Calculated properties

At the HSE06 on r2SCAN geometries level, an O atom (bonded to 2 Ga and 1 Zn; 2.82 Å from the defect) at an O vacancy (charge +2; the missing O was bonded to 2 Ga and 1 Zn; nearest metals Ga at 2.2 Å, Zn at 2.3 Å, Ga at 2.6 Å, Zn at 3.0 Å and Ga at 3.3 Å) in InGaZnO<sub>4</sub> in a low-density amorphous state at 5.24 g/cm³ (remark: such values missed their lab check; a learned potential made the glass; the structure isn't a minimum in HSE06; includes a lasting rearrangement of the glass) shows a ¹⁷O NMR quadrupolar coupling parameter C_Q of 5.75 MHz.